DFT results

formula; space group; theory; density of states within about 0.4 eV of the Fermi level [states/eV per atom]; spin polarisation near the Fermi level [%]; largest spin moment on one atom [μB]
TaMoMnGe; F-43m; TM; 0.634; -67.91; 1.652